First-principles data

compound  symmetry  case  method  remark  result
CsKPdCl4  Pmmm  +3% biaxial strain in the (001) plane, other dimensions held  DFT (LDA)  -  E(ε) − E(0) 7.036 meV per atom; avg. in-plane stress (+ = tension) 1.162 GPa
TaPtSe3Te  Cm  under biaxial strain of -1.2% in the (100) plane  rVV10  -  E(ε) − E(0) 2.410 meV per atom; avg. in-plane stress (+ = tension) -1.380 GPa
stannite-type AZTS  -  under biaxial strain of +0.5% in the (001) plane  PET-OMAD-S (machine-learned potential)  -  E(ε) − E(0) 0.208 meV per atom; avg. in-plane stress (+ = tension) 0.287 GPa
CMo2  P-3m1  under biaxial strain of +1.5% in the (10-10) plane  PET-OMAD-S (machine-learned potential)  -  E(ε) − E(0) 7.640 meV per atom; avg. in-plane stress (+ = tension) 6.610 GPa
CuPt4  I4/m  under biaxial strain of -1.6% in the (001) plane  MEAM (force field)  -  E(ε) − E(0) 4.898 meV per atom; avg. in-plane stress (+ = tension) -3.463 GPa
zinc-blende ZnS  -  under biaxial strain of +2% in the (110) plane  DFT (r2SCAN)  -  E(ε) − E(0) 6.898 meV per atom; avg. in-plane stress (+ = tension) 2.933 GPa
SrCaZrPbO6  R3  +1.6% axial strain along [1-100] at fixed cross-section  MACE-MPA-0 (machine-learned potential)  -  E(ε) − E(0) 2.530 meV per atom; uniaxial tensile stress (negative in compression) 3.428 GPa
Ba2LaNbO6  C2/m  uniaxial strain ∥ [100]: +2%  DFT (PBEsol)  -  E(ε) − E(0) 2.918 meV per atom; uniaxial tensile stress (negative in compression) 2.921 GPa
Ag2InGaSe2Te2  C2  +3% biaxial (001) strain at constant perpendicular cell length  DFT (r2SCAN)  -  E(ε) − E(0) 16.12 meV per atom; avg. in-plane stress (+ = tension) 2.732 GPa
YScGe2O7  C2  -2.4% biaxial strain in the (001) plane, other dimensions held  MACE-MPA-0 (machine-learned potential)  -  E(ε) − E(0) 15.24 meV per atom; avg. in-plane stress (+ = tension) -7.880 GPa
wurtzite boron monophosphide  P6_3mc  uniaxial strain ∥ [11-20]: +1%  DFT (PBEsol)  -  E(ε) − E(0) 1.373 meV per atom; uniaxial tensile stress (negative in compression) 3.916 GPa
Te2O3F2  P-1  +2% biaxial (001) strain at constant perpendicular cell length  r2SCAN+D3(BJ)  -  E(ε) − E(0) 2.627 meV per atom; avg. in-plane stress (+ = tension) 1.367 GPa
CdAlGaSe3Te  P1  under biaxial strain of +3% in the (100) plane  DFT (LDA)  -  E(ε) − E(0) 10.45 meV per atom; avg. in-plane stress (+ = tension) 2.045 GPa
two-layer pseudowollastonite (monocalcium silicate)  C2/c  uniaxial strain ∥ [001]: -1.2%  DFT (r2SCAN)  -  E(ε) − E(0) 0.721 meV per atom; uniaxial tensile stress (negative in compression) -1.443 GPa
CaMg5As4  P-3m1  under biaxial strain of -3% in the (10-10) plane  r2SCAN-L  -  E(ε) − E(0) 13.41 meV per atom; avg. in-plane stress (+ = tension) -3.545 GPa
Al2B3N5  Imm2  under biaxial strain of +1% in the (001) plane  TM  -  E(ε) − E(0) 2.250 meV per atom; avg. in-plane stress (+ = tension) 5.046 GPa
ZnIn2SnN4  I-4  +6.75% shear strain between [100] and [001]  r2SCAN+rVV10  -  E(ε) − E(0) 18.81 meV per atom; σ_shear 6.216 GPa
monoclinic Cu2SiS3  Cc  -1.5% biaxial strain in the (001) plane  DFT (PBEsol)  -  E(ε) − E(0) 4.438 meV per atom; avg. in-plane stress (+ = tension) -2.802 GPa
SrRu2O6  P-31m  shear strain of +2.25% between the [1-100] and [0001] directions  vdW-DF3-opt2  -  E(ε) − E(0) 0.893 meV per atom; σ_shear 0.928 GPa
niobium iron antimonide half-Heusler  -  -3% biaxial (001) strain at constant perpendicular cell length  DFT (r2SCAN)  -  E(ε) − E(0) 47.89 meV per atom; avg. in-plane stress (+ = tension) -15.55 GPa
Li2TiN2  P-3m1  uniaxial strain ∥ [1-100]: -1.2%  DFT (PBEsol)  -  E(ε) − E(0) 1.491 meV per atom; uniaxial tensile stress (negative in compression) -4.354 GPa
Mg3HgS4  P-43m  +1% biaxial strain in the (110) plane  PBEsol+D4  -  E(ε) − E(0) 1.266 meV per atom; avg. in-plane stress (+ = tension) 0.895 GPa
MgTe  F-43m  -0.8% biaxial strain in the (001) plane  DFT (PBEsol)  -  E(ε) − E(0) 0.462 meV per atom; avg. in-plane stress (+ = tension) -0.275 GPa
WSe3 (tungsten triselenide)  Im-3  -3% biaxial (001) strain at constant perpendicular cell length  DFT (PBEsol)  -  E(ε) − E(0) 31.17 meV per atom; avg. in-plane stress (+ = tension) -8.382 GPa
HgZn4SeTe4  Cm  +1.5% biaxial (001) strain at constant perpendicular cell length  DFT (r2SCAN)  -  E(ε) − E(0) 4.271 meV per atom; avg. in-plane stress (+ = tension) 1.547 GPa
CdSnPAs  I212121  +2% biaxial strain in the (100) plane  DFT (LDA)  -  E(ε) − E(0) 4.602 meV per atom; avg. in-plane stress (+ = tension) 1.432 GPa
K3NaMoWO8  P3m1  +1% axial strain along [11-20] at fixed cross-section  SOGGA  doubtful: the cells may differ in a second way, such as a distortion that only some of them made, so their differences needn't come from the stated change  E(ε) − E(0) -0.091 meV per atom; uniaxial tensile stress (negative in compression) 0.401 GPa
α-gallium mononitride  -  shear strain of +4.5% between the [0001] and [1-100] directions  DFT (PBEsol)  -  E(ε) − E(0) 6.611 meV per atom; σ_shear 4.137 GPa
spinel cadmium indium oxide  -  under biaxial strain of -1% in the (110) plane  PET-OMat-S (machine-learned potential)  -  E(ε) − E(0) 1.787 meV per atom; avg. in-plane stress (+ = tension) -1.940 GPa
HfSnO4  Cmmm  under biaxial strain of +1% in the (001) plane  DFT (PBEsol)  -  E(ε) − E(0) 2.432 meV per atom; avg. in-plane stress (+ = tension) 3.331 GPa
BeCd2ZnS4  R3m  uniaxial strain ∥ [11-20]: +2.4%  DFT (r2SCAN)  -  E(ε) − E(0) 2.180 meV per atom; uniaxial tensile stress (negative in compression) 1.368 GPa
ZnBiI  Cmcm  uniaxial strain ∥ [001]: -0.8%  MACE-MPA-0+D3(BJ) (machine-learned potential)  -  E(ε) − E(0) 0.166 meV per atom; uniaxial tensile stress (negative in compression) -0.195 GPa